Simulation summary

Within DFT (r2SCAN), a sheet of ZrSeTe (biaxially strained in plane by +3%) (remark: doubtful) is found to have an E_vac − E_CBM of 4.9 eV.

A sheet of In2GaTe3 was studied in rSCAN, where its E_vac − E_CBM equals 3.7 eV.

A sheet of Sb2Te3 (antimony(III) telluride) (biaxially strained in plane by +3%) was studied in DFT-LDA, where its E_vac − E_CBM equals 4.9 eV.

Within DFT (PBE), a sheet of GeBi2Te4 (remark: doubtful) is found to have an E_vac − E_CBM of 4.3 eV.

A sheet of Ga6TeSe2S3 (uniaxial strain εxx = -0.8%, x ∥ shortest lattice vector) was studied in DFT (PBEsol) (remark: doubtful), where its E_vac − E_CBM equals 4.1 eV.

Within DFT (PBE), a sheet of ordered HfPtSe1.5S2.5 (biaxially strained in plane by +3%) is found to have an E_vac − E_CBM of 4.7 eV.

Within DFT (PBE), a sheet of WSe2 (tungsten diselenide) is found to have an E_vac − E_CBM of 3.5 eV.

Within DFT (PBE), a sheet of BiSb3Se2Te4 (biaxially strained in plane by +0.5%) is found to have an E_vac − E_CBM of 4.5 eV.

Within DFT-LDA, a sheet of MoTe2 (molybdenum ditelluride) (uniaxial ΔL/L0 = -0.8% along the in-plane direction orthogonal to a shortest lattice vector) is found to have an E_vac − E_CBM of 3.9 eV.

Within DFT (PBEsol), a sheet of SiP is found to have an E_vac − E_CBM of 4.0 eV.

Within PBE0@PBE, a sheet of BiSbS3 (on the lattice of BiSbSe3) (remark: doubtful) is found to have an E_vac − E_CBM of 5.3 eV.

A sheet of ordered Sn0.5Ge0.5Sb2Te4 was studied in rSCAN (remark: doubtful), where its E_vac − E_CBM equals 4.9 eV.